First-principles data

formula	symmetry	case	theory	remark	result
monoclinic SnSi2O6	C2, monoclinic	+2.4% (100) biaxial strain	DFT-PBEsol	doubtful	direction-averaged hole mass mh (harmonic mean) 3.464 mₑ
Ni2AlFe	P4/mmm	-	PET-OMat-S (machine-learned potential)	-	formation enthalpy -0.3 eV/atom
orthorhombic SrZnH2F2	Cmmm, orthorhombic	-	PBE+D2	-	theoretical electronic band gap 0.8 eV
trigonal TaReS3Se	P3m1, trigonal	-	PET-OMat-S (machine-learned potential)	doubtful: it includes the strain energy of another functional's geometry	formation enthalpy -0.6 eV/atom
NiPd2Zn	P4/mmm	-	revPBE	doubtful	net magnetic moment μ 0.2 μB per atom
cubic CoCu	Pm-3m, cubic	-	DFT (LDA)	doubtful: it includes the strain energy of another functional's geometry	formation enthalpy 0.3 eV/atom
tetragonal Ba2ZrPbO6	I4/m, tetragonal	-0.8% (001) biaxial strain	DFT-PBEsol	-	total energy per atom referenced to zero strain 1.695 meV atom⁻¹; direction-averaged in-plane stress σip (positive for tension) -2.035 GPa
monoclinic ordered Sn0.5Si0.5O2	P2_1, monoclinic	+1% (001) biaxial strain	DFT-PBEsol	doubtful	direction-averaged hole mass mh (harmonic mean) 5.491 mₑ
K2GeF6	P-3m1	-1% uniaxial strain along [0001]	DFT-PBEsol	-	mean lateral strain ε_lat 0.180 %
AgCuO	Cmcm	+3% biaxial strain in the (100) plane	PBE+D3(BJ)	doubtful	average electron effective mass 3.26 mₑ
rhombohedral CoAg2Cu2	R3m, rhombohedral	+1.5% (0001) biaxial strain	EAM (force field)	-	average volume per atom 14 Å³ per atom
tetragonal Ti4Ir5Ni	P4/mmm, tetragonal	-	DFT (LDA)	doubtful	DOS near EF (about ±0.2 eV) 0.859 states/eV per atom; maximum spin magnetic moment on a single atom 0.002 μB
ZrSi2N4	Cc	-	GFN1-xTB (tight binding)	-	average volume per atom 12 Å³ per atom
orthorhombic Hf2TiO6	Immm, orthorhombic	-	DFT-r2SCAN	-	a-axis length 3.523 Å; lattice constant b 4.962 Å; c 10.49 Å; ρ 9.073 g/cc; average distance from each atom to its closest neighbor 2.120 Å
trigonal Co2NiSi6	P-3m1, trigonal	+2.4% (11-20) biaxial strain	DFT-PBE	-	DOS near EF (about ±0.2 eV) 0.254 states/eV per atom; direction-averaged in-plane stress σip (positive for tension) 6.692 GPa
half-Heusler ScPtSb	F-43m	-	MACE-MPA-0 (machine-learned potential)	-	G_VRH 50.04 GPa; Young's modulus E in the Hill approximation 130.9 GPa; elastic tensor component C11 168.9 GPa; elastic tensor component C12 86.35 GPa; elastic tensor component C44 56.89 GPa; Poisson's ratio (Voigt–Reuss–Hill average) 0.308